Simulation summary

Q: What does PBEsol give for Sn on the Zn site (Sn_Zn) in Y2ZnAl [Amm2] (1/6 substitution)?
A: The N(E) within ~0.4 eV of EF is 0.974 states/eV per atom.

Q: What does HSE06 give for Ca2Zn11CuGe4 [I4/mmm]?
A: The N(E) within ~0.4 eV of EF is 0.194 states/eV per atom and the ΔE_mix vs. P4/mmm CaCu6Ge2 and P4/mmm CaZn6Ge2 is -17.65 meV atom⁻¹.

Q: What does r²SCAN give for Na on the Ta site (Na_Ta) in alpha-tantalum hemicarbide [P-3m1] (1/18 substitution)?
A: The N(E) within ~0.4 eV of EF is 0.330 states/eV per atom.

Task: estimate the v2-sregTM result for Ta3NbC4 [R-3m].
Answer: N(E) within ~0.4 eV of EF 0.324 states/eV per atom

Task: estimate the r²SCAN result for CaAg4P2 [P4_2/mnm].
Answer: N(E) within ~0.4 eV of EF 0.138 states/eV per atom

Q: What does LDA give for P on the C site (P_C) in Mn3ZnC [Pm-3m] (dopant: P, 25%)?
A: The N(E) within ~0.4 eV of EF is 0.814 states/eV per atom, the spin polarization near EF is -38.13 %, the M_tot per cell is 26.98 μB and the maximum local spin moment is 2.513 μB.

Q: What does r²SCAN+rVV10 give for La2HfRuAs2O2 [P-4m2]?
A: The N(E) within ~0.4 eV of EF is 0.257 states/eV per atom.

Task: estimate the OFR2 result for Ta substituting for Sc (4-fold site) in Sc5Si2Sb [Fmmm] (1 in 20).
Answer: N(E) within ~0.4 eV of EF 1.129 states/eV per atom

Task: estimate the BEEF-vdW result for Ta2TiSi3C6 [P3m1].
Answer: N(E) within ~0.4 eV of EF 0.306 states/eV per atom

Q: What does HSE06 give for Zn substituting for Mn in V6MnIn [Pm-3] (1 in 4)?
A: The N(E) within ~0.4 eV of EF is 0.688 states/eV per atom.

Task: estimate the PBEsol result for Re on the Mo site (Re_Mo) in D019 MoCo3 (dopant: Re, 25%).
Answer: N(E) within ~0.4 eV of EF 0.962 states/eV per atom, spin polarization near EF 0.45 %, M_tot per cell 3.069 μB and maximum local spin moment 0.312 μB

Q: What does PBEsol give for Zr3Ti2Sb3 [P6_3/mcm]?
A: The N(E) within ~0.4 eV of EF is 0.915 states/eV per atom.

Task: estimate the HSE06 result for Ni on the As site (Ni_As) in Sc4AsTe3 [Cmmm] (1/4 substitution).
Answer: N(E) within ~0.4 eV of EF 0.370 states/eV per atom

Task: estimate the WC result for a neutral Ru interstitial in Y2RuIn3 [P63/mmc] (36-atom cell).
Answer: N(E) within ~0.4 eV of EF 0.610 states/eV per atom

Task: estimate the SG4 result for Se on the P site (Se_P) in SrFe2P4 [I4/mmm] (1/16 substitution).
Answer: N(E) within ~0.4 eV of EF 0.573 states/eV per atom

Q: What does PBEsol give for Pb substituting for In in Sc2InSe [P63/mmc] (1 in 8)?
A: The N(E) within ~0.4 eV of EF is 0.562 states/eV per atom.

Q: What does HISS give for Ba on the La site (Ba_La) in La2AuIn8 [P4/mmm] (1/8 substitution)?
A: The N(E) within ~0.4 eV of EF is 0.347 states/eV per atom.

Q: What does HSEsol give for lanthanum polonide [Fm-3m]?
A: The N(E) within ~0.4 eV of EF is 0.650 states/eV per atom.

Q: What does HSE03+SOC give for Mo on the vanadium site (Mo_V) (next to 4 Al and 8 V) in V5Al3 [C2/m] (1/20 substitution)?
A: The N(E) within ~0.4 eV of EF is 0.569 states/eV per atom.

Task: estimate the HSE06 result for Nb on the Pd site (Nb_Pd) in Cu3Au-type PdCu3 (1/8 substitution).
Answer: N(E) within ~0.4 eV of EF 0.279 states/eV per atom

Q: What does r²SCAN give for neutral N in an interstitial position (N_i) in Y5Rh2Pd [Fmmm] (supercell of 32 atoms)?
A: The N(E) within ~0.4 eV of EF is 0.721 states/eV per atom.

Task: estimate the r²SCAN result for MoIr6Rh [P-6m2].
Answer: N(E) within ~0.4 eV of EF 0.959 states/eV per atom

Task: estimate the r²SCAN result for MgRh4In3 [I4/mmm].
Answer: N(E) within ~0.4 eV of EF 0.246 states/eV per atom

Q: What does PBEsol give for Sb on the Pd site (Sb_Pd) in palladium(II) fluoride [Pa-3] (1/8 substitution)?
A: The N(E) within ~0.4 eV of EF is 0.543 states/eV per atom.